DFT results

## TaMoSiC3 (P3m1), Ge-for-C substitution (next to 3 Mo and 1 Ta), sublattice concentration 1/12
TM results
remark: doubtful: it includes the strain energy of another functional's geometry
substitutional energy: 0.7 eV

## wolframite-type NiMoO4 (P2/c), Rh substituting for Ni, 1 in 4
DFT (PBEsol) results
remark: not the ground state
substitutional energy: 0.4 eV

## Ga6Al2P7Sb (P1), In-for-Al substitution (next to 2 P and 2 Sb), sublattice concentration 1/4
r2SCAN+D4 results
substitutional energy: 0.8 eV

## Sn4S6SeTe (Cm), Sb-for-Sn substitution (next to 5 S and 1 Te), sublattice concentration 1/8
DFT (PBEsol) results
substitutional energy: 0.7 eV

## ordered Hg0.5Zn0.5Se (I-42d), In-for-Zn substitution, sublattice concentration 1/8
DFT (LDA) results
remark: doubtful: it includes the strain energy of another functional's geometry
substitutional energy: 0.9 eV

## β-MoGe2 (I4/mmm), Ta substituting for Ge, 1 in 18
r2SCAN+SOC results
remark: doubtful: it includes the strain energy of another functional's geometry
substitutional energy: 1.1 eV

## PdTe2 (P-3m1), Sb substituting for Pd, 1 in 9
rMS-RPBEl results
remark: doubtful: it includes the strain energy of another functional's geometry
substitutional energy: 1.4 eV

## β-CoAl, Zn-for-Al substitution, sublattice concentration 1/16
PET-MAD-S 1.6 (machine-learned potential) results
substitutional energy: 1.2 eV

## Ga5AlAs3Sb3 (Cm), Te substituting for As (site 3 of 3), 1 in 9
hybrid DFT (HSE06) results
remark: doubtful: it includes the strain energy of another functional's geometry
substitutional energy: 1.1 eV

## TaMnCo2 (Fm-3m), Mo-for-Mn substitution, sublattice concentration 1/8
DFT (r2SCAN) results
substitutional energy: 1.1 eV

## BaCoGa4 (Pmma), Au substituting for Co, 1 in 4
OFR2 results
remark: doubtful: it includes the strain energy of another functional's geometry
substitutional energy: 0.1 eV

## CuGa2AsSe2 (I-4m2), Br-for-Se substitution, sublattice concentration 1/10
hybrid DFT (HSE06) results
remark: doubtful: it includes the strain energy of another functional's geometry
substitutional energy: 1.3 eV

## HfS2Cl2, I-for-Cl substitution in a sheet, sublattice concentration 1/12
DFT (LDA) results
remark: doubtful: it includes the strain energy of another functional's geometry
substitutional energy: 1.1 eV

## SnGe2Si5 (Pm), P substituting for Ge (next to 3 Si and 1 Sn), 1 in 8
r2SCAN+rVV10 results
substitutional energy: 0.3 eV

## beta′-Mg9Si5, Ga-for-Si substitution (site 2 of 3), sublattice concentration 1/10
DFT (r2SCAN) results
substitutional energy: 0.2 eV

## Au5Ag2Zn5 (C2/m), Cd-for-Au substitution (next to 4 Ag, 2 Au and 6 Zn), sublattice concentration 1/15
DFT (PBEsol) results
substitutional energy: 0.4 eV

## TlCr5Se8 (P-1), Ni substituting for Cr (site 1 of 3), 1 in 10
hybrid DFT (HSE06) results
substitutional energy: 1.2 eV

## 6H-ZnS (P63mc), Ge substituting for S (site 1 of 3), 1 in 24
DFT (LDA) results
remark: doubtful: it includes the strain energy of another functional's geometry
substitutional energy: 4.3 eV

## L21 Co2FeAl, Mn-for-Co substitution, sublattice concentration 1/16
PET-OMat-S (machine-learned potential) results
substitutional energy: 0.7 eV

## 211 MAX phase Nb2AlC, Mo-for-Al substitution, sublattice concentration 1/8
DFT (PBEsol) results
remark: doubtful
substitutional energy: 2.0 eV

## anti-ReO3 Cu3N, Cd-for-Cu substitution, sublattice concentration 1/24
PET-OMat-S (machine-learned potential) results
substitutional energy: 0.4 eV

## Cd3SnSe4 (I-42m), Tl-for-Sn substitution, sublattice concentration 1/4
DFT (LDA) results
remark: doubtful: it includes the strain energy of another functional's geometry
substitutional energy: 0.0 eV

## MgHgSi2As4 (I-4), Se substituting for As, 1 in 20
hybrid DFT (HSE06) results
remark: doubtful: it includes the strain energy of another functional's geometry
substitutional energy: 0.7 eV

## Ni2PTe2 (P63/mmc), Al-for-Ni substitution, sublattice concentration 1/12
r2SCAN+D3(BJ) results
remark: doubtful
substitutional energy: -0.2 eV

## Cu2CdSnTe4 (I-42m), In substituting for Cd, 1 in 4
DFT (LDA) results
remark: doubtful: it includes the strain energy of another functional's geometry
substitutional energy: 0.2 eV

## InGaO3 II, Fe-for-Ga substitution, sublattice concentration 1/6
DFT (r2SCAN) results
remark: doubtful: two programs disagree under PBEsol
substitutional energy: 1.2 eV

## La8Ge5Bi (I-4), Si-for-Ge substitution (site 1 of 2), sublattice concentration 1/10
PET-MAD-S 1.6 (machine-learned potential) results
substitutional energy: 0.5 eV

## CoNi3Ge2Si2 (Amm2), Ir-for-Co substitution, sublattice concentration 1/4
DFT (r2SCAN) results
substitutional energy: -0.3 eV

## BeZnTe2 (I-42d), B-for-Zn substitution, sublattice concentration 1/8
DFT (PBEsol) results
substitutional energy: 3.3 eV

## Rb2CrH5 (P4/mmm), Co-for-Cr substitution, sublattice concentration 1/4
DFT (LDA) results
remark: not the ground state
substitutional energy: -0.7 eV

## Ca2PtPdSn4 (Amm2), Au-for-Pd substitution, sublattice concentration 1/4
DFT (PBEsol) results
substitutional energy: 0.7 eV

## Ga2Al2BAs5 (R3m), Ge-for-Al substitution (site 2 of 2), sublattice concentration 1/8
PET-OMAD-S (machine-learned potential) results
substitutional energy: 1.1 eV